formula  symmetry  case  theory  remark  result
low-density non-crystalline InGaZnO4 (mass density 5.53 g/cm³)  -  O atom (bonded to 1 In, 1 Ga and 1 Zn; 3.72 Å from the defect) at an O vacancy holding one H (charge +1; as H on metal; the missing O was bonded to 2 In and 1 Zn; nearest metals In at 1.9 Å, In at 2.0 Å, In at 3.2 Å, Zn at 3.4 Å and In at 3.4 Å)  LAK on r2SCAN geometries  such values missed their lab check; a learned potential made the glass; includes a lasting rearrangement of the glass  C_Q (e²qQ/h) of ¹⁷O 3.16 MHz
a-In–Ga–Zn–O with cation ratio In:Ga:Zn = 1:2:1  -  O atom (bonded to 2 In and 1 Ga; 3.23 Å from the defect) at an O vacancy (charge 0; the missing O was bonded to 1 In and 2 Ga; nearest metals Ga at 1.4 Å, In at 1.7 Å, Ga at 2.9 Å, Zn at 3.3 Å and Ga at 3.4 Å)  DFT (r2SCAN)  not checked against measurements; a learned potential made the glass; with the core hole its sign may differ  ΔE_B(O 1s, initial state) with respect to the pristine-film O average -0.69 eV; defect-induced initial-state shift in the O 1s binding energy of the same atom -0.19 eV
diamond cubic elemental silicon  -  H–Ag complex (H(i)–Ag(Si)), overall spin moment 1 μB when the defect charge is -1, 0 μB when it is -2  hybrid DFT (HSE06)  one charge would lose its carrier to a band; this level is far from its measurements; such barriers missed their lab check, and real ones can be far lower  classical barrier for electron capture at charge state -1 (configuration-coordinate diagram) 0.03 eV; E_b (Marcus), electron capture, q = -1 0.03 eV; non-radiative hole-capture barrier by Marcus theory, starting from charge state -2 2.40 eV
amorphous Al2O3 with 7.2 OH per nm²  -  reaction O-H* + MoCl5 → O-MoCl4* + HCl at a full inhibitor layer of acetic acid (bound by AcOH + OH* → C2H3O2* + H2O; 5.4 per nm²), 1.11 nm² cell  optB88-vdW//r2SCAN+rVV10  not checked against measurements; a higher saddle may lie on the way; a surface atom is drawn up, over an unknown barrier; an unconfirmed saddle; one patch of a glass that a learned potential made; other bonds change too; the reference layer relaxed to a lower form; the slab has a lower form  ΔE‡ relative to the separated reactants 1.49 eV; activation barrier relative to the adsorbed state 2.73 eV; TS energy on the inhibited surface relative to that on the uninhibited surface, each at its best site 2.72 eV
LaOs4B4  P4_2/n, no. 86  DFT-r2SCAN optimised crystal structure  LAK  -  ballistic conductance per unit area across the (001) plane 0.425 ×10¹⁵ S/m²; ballistic conductance per unit area across the (100) plane 0.341 ×10¹⁵ S/m²; ballistic conductance per unit area across the (110) plane 0.341 ×10¹⁵ S/m²; ballistic conductance per unit area across the (101) plane 0.405 ×10¹⁵ S/m²; ballistic conductance per unit area across the (111) plane 0.393 ×10¹⁵ S/m²
a-SiO2 with a surface OH coverage of 4.1 per nm²  -  reaction Mo(CO)6 → Mo(CO)5* + CO at a full inhibitor layer of 1,3-dimethylimidazol-2-ylidene (bound by IMe + H* → C5H9N2*; 0.7 per nm²), 1.45 nm² surface unit cell  r2SCAN+rVV10  not checked against measurements; an unconfirmed saddle; one patch of a glass that a learned potential made; the slab has a lower form  ΔE‡ relative to the separated reactants 0.47 eV; activation barrier relative to the adsorbed state 1.13 eV; TS energy on the inhibited surface relative to that on the uninhibited surface, each at its best site 0.10 eV
single Ni adatom on monolayer h-BN  -  no chemical reaction with the support  DFT-PBEsol  the same calculation in r2SCAN+rVV10 missed its lab check  adatom binding energy E_b, free-atom reference (positive = bound) 1.53 eV
N on O's site in a stack of orthorhombic Hf0.5Zr0.5O2 between TiN(111) electrodes  -  1.4 Å from the electrode's outer plane at interface 2, at a site bonded to 2 Hf + 3 Ti, 6.3×10¹³ per cm²  DFT (r2SCAN)  one site in one model; the oxide holds a little charge at the Fermi level; only its sign was checked against measurements  shift in electron barrier height (positive if the EWF increases) 0.04 eV
thermal ALD of PtSi on Si-terminated PtSi(011) (b < a < c setting) using sequential PtCl2(CO)2, Si2Cl6 and H2 pulses  -  doses: 10 Pa for 2 s then 100 Pa for 10 s then 100 Pa for 10 s, with 5 s purges  a mean-field microkinetic model on optB88-vdW//rev-vdW-DF2 (worse than guessing on published processes)  this model missed its lab check; growth from the precursor alone may be false; the model has no sink for the precursor's carbon, so any that stays limits growth; some by-products' volatility is assumed; saturation is unsure, as dense layers rebuild the surface; no growth of PtSi; that may be false, as this functional puts deposition too far uphill; not yet steady  net growth per cycle of platinum at a deposition temperature of 200 °C 0.011 atoms/nm²; net growth per cycle of silicon at a deposition temperature of 200 °C 0.0053 atoms/nm²
a-In–Ga–Zn–O with cation ratio In:Ga:Zn = 4:2:3  -  In atom (bonded to 5 O; to 6 O without the defect; 2.56 Å from the defect) at an O vacancy holding two H (charge +2; as one H on metal and a hydroxyl; the missing O was bonded to 4 In; nearest metals In at 2.1 Å, In at 2.3 Å, In at 2.6 Å, In at 2.6 Å and In at 3.3 Å)  DFT (r2SCAN)  not checked against measurements; a learned potential made the glass; without the cell's charged background, about 0.2 eV higher per unit of positive charge; with the core hole its sign may differ  ΔE_B(In 1s, initial state) with respect to the pristine-film In average 0.20 eV; defect-induced initial-state shift in the In 1s binding energy of the same atom 0.67 eV
monoclinic hafnium(IV) oxide  -  P substituting for Hf (P(Hf)), chemical potentials referenced to the elemental phases  hybrid DFT (HSE06)  a hybrid suits this metal reservoir poorly; not checked against measurements  E_form (E_F at midgap) 6.64 eV; most stable charge state with the Fermi level at midgap 1 e; energy of formation for net charge +1 with the electron chemical potential at the VBM 3.80 eV; energy of formation for net charge -1 with the electron chemical potential at the VBM 10.16 eV
molybdenum (Mo)  Im-3m, no. 229  Zr substituting for Mo at the (112) coherent twin boundary  PBEsol on r2SCAN geometries  not checked against measurements  segregation energy at the site closest to the fault plane (negative = bound) -0.026 eV
the reaction SiH3N(C(CH3)(NCH(CH3)2))(CH(CH3)2)* → iPr-amd* + SiH3* on Ni-terminated δ-Ni2Si(100) (axes b < a < c)  -  iPr-amd: N,N'-diisopropylacetamidinate  harmonic transition-state theory on r2SCAN+rVV10//rev-vdW-DF2  the same calculation in rev-vdW-DF2 missed its lab check on barriers; it probably has a faster way to split  log10 of the forward rate coefficient in s⁻¹ at 200 °C 2.5; log10 of the forward rate coefficient in s⁻¹ at 300 °C 4.3; log10 of the forward rate coefficient in s⁻¹ at 400 °C 5.5; base-10 logarithm of the per-site reverse rate constant in s⁻¹ at 300 °C and unit coverages -1.9; log10 of the fraction of gas-phase collisions with the surface that lead to reaction at 300 °C 0.0
near-interface interstitial H atom in the SiO2-on-GaN(1-100) stack  -  5.7 Å into the GaN from interface 1, bonded to 1 Ga + 1 N at charge +1, bonded to 3 Ga at charge -1  hybrid DFT (HSE06)  one site in one model; this method missed its lab check; includes rebonding  ΔQ between the relaxed geometries of charge states +1 and -1 7.2 amu^½ Å
Ge–Ge bond rupture on H2F3⁻ attack in aqueous medium (germanium represented by the cluster Ge(GeH3)(OH)2–GeH3)  -  1 M etchant, 3 more waters treated explicitly, associative channel  r2SCAN-D4/SMD//B3LYP-D4  this method missed its lab check; ωB97M-V's barriers for Ge and SiGe are far above those from measured etch rates  Δ‡G at 25 °C (greatest increase from the reactants or any preceding local minimum) 108.3 kJ/mol; log10 of the per-bond transition state theory rate in s⁻¹ at 25 °C in 1 M etchant -6.2
*CH3N(C)CH3 → *CH3N(C)CH2 + *H over Cu(111)  -  -  harmonic transition-state theory on rev-vdW-DF2  this method missed its lab check on barriers  log10 of the forward rate coefficient in s⁻¹ at 200 °C -3.7; log10 of the forward rate coefficient in s⁻¹ at 300 °C -1.0; log10 of the forward rate coefficient in s⁻¹ at 400 °C 0.9; base-10 logarithm of the per-site reverse rate constant in s⁻¹ at 300 °C and unit coverages 8.4
a shorted capacitor of wurtzite Al0.67Sc0.33N (0001) between N-ended TaN(111) electrodes  -  8 cation planes thick, ordered alloy with zigzag chains of the rarer cation, rock-salt TaN strained to fit the film, abrupt single-domain model, at the interface that the polarization points toward  r2SCAN+rVV10  not checked against measurements; the electrode is strained by up to 5.4%; an electrode reconstructed  areal number density of film Al to electrode N contacts 7.2 per nm²; minimum distance between Al in the film and N in the electrode 1.92 angstrom; ⟨d⟩ of Al(film)–N(electrode) contacts 1.92 angstrom; areal number density of film Sc to electrode N contacts 3.6 per nm²; minimum distance between Sc in the film and N in the electrode 2.12 angstrom; ⟨d⟩ of Sc(film)–N(electrode) contacts 2.12 angstrom
the gas-phase dissociative ionization e⁻ + GaMe(SiMe3) → Ga(SiMe3) + CH3⁺ + 2 e⁻  -  -  B2GP-PLYP-D3(BJ)//ωB97X-D3(BJ)  not checked against measurements  thermodynamic threshold (T = 0 K) 11.56 eV
process NbF5(NH3)(g) + e⁻ → NbF4(NH3)(g) + F⁺(g) + 2e⁻  -  -  ωB97M-V//ωB97X-D3(BJ)  not checked against measurements  thermodynamic threshold (T = 0 K) 22.81 eV
oxygen-deficient Sc-doped rutile TiO2 (2 Ti-site Sc and 1 O vacancy in 8 f.u.)  -  lowest arrangement found, (110) film clamped to the lattice of RuO2, space group Imm2  r2SCAN+rVV10  not checked against measurements; for one orientation of the dopants  mean distance between titanium and its coordinating neighbours 1.891 angstrom; smallest nearest-neighbor distance around Ti 1.759 angstrom; effective coordination number of Ti 5; largest titanium shift from the ideal position 0.41 angstrom; mean distance between scandium and its coordinating neighbours 2.098 angstrom; smallest nearest-neighbor distance around Sc 2.072 angstrom
fourth intermediate in the aqueous cleavage of the Si-N bond of Si(OSiH3)2(NH2)-NHSiH3 (a cluster model of silicon oxynitride) by F⁻  -  3 further explicit waters, etchant at 1 mol/L, associative path; at this point: adduct  ωB97M-V/SMD//B3LYP-D4  -  Wiberg index of the scissile Si–N bond to the leaving group 0.44; q_IAO(central Si) 1.81 e; IAO charge q(N) of the leaving atom -0.96 e; Si–F Wiberg index for the newly created bond 0.49
Re on Hf's site beside a vacancy of S in free-standing monolayer 1T-HfS2  -  -  r2SCAN+rVV10  a lower bound, as the guest's own compounds aren't counted; not checked against measurements  E^f[D^0] at the Hf-rich limit, with hcp Re as the Re reservoir 5.34 eV; E^f[D^0] at the S-rich limit, with hcp Re as the Re reservoir 2.74 eV
pristine Ru(0001)  -  reaction AlMe3 → AlMe2* + Me* (AlMe3 = trimethylaluminium) at a full inhibitor layer of acetic acid (bound by AcOH → C2H3O2* + ½ H2; 7.6 per nm²), less one molecule per cell,, 1.57 nm² surface unit cell  optB88-vdW//r2SCAN+rVV10  not checked against measurements  reaction energy to the adsorbed products, relative to the separated reactants -1.50 eV
4H-carborundum  -  Ti substituting for C (Ti(C)), 4H structure, Ti relaxed to an interstitial-like position next to the vacant hexagonal carbon site, defect charge +2, 1×10²⁰ defects per cm³, excluding scattering by free carriers  HSE06 (partly with r2SCAN force constants) + T-matrix and Boltzmann transport  the same calculation in r2SCAN missed its lab check on dopants that give free carriers; the defect's scattering is probably a little low; from a small supercell, whose images affect the defect strongly  avg. phonon-defect relaxation rate 1/τ_def (f = 2 THz) 0.57 ns⁻¹; avg. phonon-defect relaxation rate 1/τ_def (f = 3 THz) 4.0 ns⁻¹; avg. phonon-defect relaxation rate 1/τ_def (f = 4 THz) 28 ns⁻¹; avg. phonon-defect relaxation rate 1/τ_def (f = 6 THz) 120 ns⁻¹; avg. phonon-defect relaxation rate 1/τ_def (f = 8 THz) 240 ns⁻¹; avg. phonon-defect relaxation rate 1/τ_def (f = 12 THz) 210 ns⁻¹